With DFT-HSE06, we obtain for a neutral Ge vacancy defect (VGe) in MoGeO4 (I4_1md, tetragonal) (24-atom host supercell) a DOS within ~0.4 eV of E_F of 0.005 states/eV per atom, a total spin moment per cell of 4 μB and a largest local magnetic moment (spin contribution) of 1.229 μB.
Calculations on a Bi-for-Si substitution (BiSi) in Ti2CSi MAX phase (site fraction 1/8) with DFT-HSE06 yield a DOS within ~0.4 eV of E_F of 0.317 states/eV per atom.
Calculations on Cd substituting for Ga (next to 6 Co and 2 Fe) in FeCo5Ga6 (C2/m) (1 in 12) with DFT-r2SCAN yield a DOS within ~0.4 eV of E_F of 0.426 states/eV per atom.
Calculations on a neutral H interstitial in Mn3Fe4Co (C2/m) (32-atom cell) with DFT-r2SCAN (remark: doubtful: the cell may not be fully relaxed) yield a DOS within ~0.4 eV of E_F of 0.798 states/eV per atom, a spin polarisation near the Fermi level of -43.35 %, a total spin moment per cell of 90.39 μB and a largest local magnetic moment (spin contribution) of 3.508 μB.
With DFT-PBEsol, we obtain for ordered Zr0.5Ti0.5Sb (P2_1, monoclinic) a DOS within ~0.4 eV of E_F of 0.554 states/eV per atom.
Calculations on NiAs-type CoSb (P63/mmc) with r2SCAN-L yield a DOS within ~0.4 eV of E_F of 0.712 states/eV per atom.
With DFT-PBEsol, we obtain for Sb substituting for Pb (6-fold site) in Pd3Pb2Se2 (R-3m) (1 in 8) a DOS within ~0.4 eV of E_F of 0.388 states/eV per atom.
Calculations on a Pt-for-Ni substitution (PtNi) (4-fold site) in Y2IrNi3Ga4 (C222, orthorhombic) (site fraction 1/9) with DFT-PBEsol yield a DOS within ~0.4 eV of E_F of 0.601 states/eV per atom.
With DFT-r2SCAN, we obtain for InCoTiS3 (P2_1/m, monoclinic) a DOS within ~0.4 eV of E_F of 0.286 states/eV per atom, a spin polarisation near the Fermi level of -39.95 % and a largest local magnetic moment (spin contribution) of 1.735 μB.
With HISS, we obtain for La2Pt4InSi3 (C222, orthorhombic) a DOS within ~0.4 eV of E_F of 0.383 states/eV per atom.
Calculations on YHf2Zn6 (P6/mmm, hexagonal) with DFT-r2SCAN (remark: doubtful: the average over energy may be far from the value at the Fermi level itself, and can even change the other way) yield a DOS within ~0.4 eV of E_F of 0.554 states/eV per atom.
Calculations on a Lu-for-vanadium substitution (Lu_V) in AlB2-type VB2 (site fraction 1/8) with TM yield a DOS within ~0.4 eV of E_F of 0.381 states/eV per atom.
Calculations on L12 NbRu3 (Pm-3m) with DFT-r2SCAN yield a DOS within ~0.4 eV of E_F of 1.069 states/eV per atom.
With DFT-r2SCAN, we obtain for Sr3Ag2 (R-3, rhombohedral) a DOS within ~0.4 eV of E_F of 0.719 states/eV per atom.
With r2SCAN+D3(BJ), we obtain for neutral interstitial Ta (Ta_i) in Hf2Ta2SSe7 (P3m1, trigonal) (36-atom host supercell) a DOS within ~0.4 eV of E_F of 0.468 states/eV per atom.
Calculations on Mn substituting for W in ZrWCoSi2 (I-4m2) (1 in 5) with DFT-HSE06 yield a DOS within ~0.4 eV of E_F of 0.358 states/eV per atom, a spin polarisation near the Fermi level of 2.22 %, a total spin moment per cell of 13.9 μB and a largest local magnetic moment (spin contribution) of 3.360 μB.
With DFT-PBEsol, we obtain for a Nb-for-Ti substitution (NbTi) in NiAs-type TiSe (P6_3/mmc, hexagonal) (site fraction 1/18) a DOS within ~0.4 eV of E_F of 0.608 states/eV per atom.
Calculations on a Cl-for-F substitution (ClF) in SrMoF6 (Fm-3m, cubic) (site fraction 1/24) with DFT-PBEsol yield a DOS within ~0.4 eV of E_F of 0.499 states/eV per atom, a spin polarisation near the Fermi level of 99.97 %, a total spin moment per cell of 8 μB and a largest local magnetic moment (spin contribution) of 1.244 μB.
Calculations on a neutral Mo vacancy defect (VMo) (next to 3 C and 3 N) in NbMo3C2N2 (P-6m2, hexagonal) (32-atom host supercell) with DFT-r2SCAN yield a DOS within ~0.4 eV of E_F of 0.347 states/eV per atom.
With DFT-HSE06, we obtain for a Cd-for-Fe substitution (CdFe) in Heusler Co2FeSi (site fraction 1/8) a DOS within ~0.4 eV of E_F of 0.150 states/eV per atom, a spin polarisation near the Fermi level of 56.77 %, a total spin moment per cell of 42 μB and a largest local magnetic moment (spin contribution) of 3.273 μB.
With DFT-HSE06, we obtain for Ir2RhGa4 (I4/mmm, tetragonal) a DOS within ~0.4 eV of E_F of 0.322 states/eV per atom.
Calculations on a Sb-for-Co substitution (SbCo) in TaCo2Al (Fm-3m, cubic) (site fraction 1/16) with DFT-HSE06 yield a DOS within ~0.4 eV of E_F of 0.169 states/eV per atom, a spin polarisation near the Fermi level of 61.23 %, a total spin moment per cell of 18.07 μB and a largest local magnetic moment (spin contribution) of 1.544 μB.
Calculations on La4Ir3Cu (Pmm2, orthorhombic) with DFT-HSE06 yield a DOS within ~0.4 eV of E_F of 0.474 states/eV per atom.
With DFT-PBEsol, we obtain for a Ni-for-Cu substitution (NiCu) in ZrRh2Cu (Fm-3m, cubic) (site fraction 1/8) a DOS within ~0.4 eV of E_F of 0.763 states/eV per atom, a spin polarisation near the Fermi level of -9.77 %, a total spin moment per cell of 1.911 μB and a largest local magnetic moment (spin contribution) of 0.764 μB.
Calculations on a neutral Al antisite on the Ca site (AlCa) in CaPt4Al6 (P-6m2, hexagonal) (66-atom host supercell) with r2SCAN+SOC yield a DOS within ~0.4 eV of E_F of 0.345 states/eV per atom.
Calculations on a Na-for-Sb substitution (NaSb) in Cu3SbSe4 (I-42m, tetragonal) (site fraction 1/4) with DFT-HSE06 (remark: doubtful: this method may have relaxed the cell to another structure than the given one) yield a DOS within ~0.4 eV of E_F of 0.145 states/eV per atom.
With r2SCAN+rVV10, we obtain for NbMoSe3Te (P-3m1, trigonal) a DOS within ~0.4 eV of E_F of 0.421 states/eV per atom.
Calculations on a S-for-O substitution (SO) in double perovskite Ba2LiOsO6 (S doping level: 16.7%) with SCAN yield a DOS within ~0.4 eV of E_F of 0.562 states/eV per atom.
Calculations on a neutral Sr vacancy defect (VSr) in Sr2Fe2OSe2F2 (I4/mmm, tetragonal) (36-atom host supercell) with DFT-HSE06 yield a DOS within ~0.4 eV of E_F of 0.013 states/eV per atom, a total spin moment per cell of 34 μB and a largest local magnetic moment (spin contribution) of 3.818 μB.
Calculations on TiMoSiC3 (P3m1, trigonal) with r2SCAN+SOC yield a DOS within ~0.4 eV of E_F of 0.228 states/eV per atom.
With r2SCAN-L, we obtain for Ge substituting for Si (next to 8 Mo and 2 Si) in tetragonal Mo5Si3 (I4/mcm) (1 in 18) a DOS within ~0.4 eV of E_F of 0.660 states/eV per atom.
With mBEEF, we obtain for Ni substituting for Cu in YCu4Al2 (I4/mmm) (1 in 16) a DOS within ~0.4 eV of E_F of 0.372 states/eV per atom.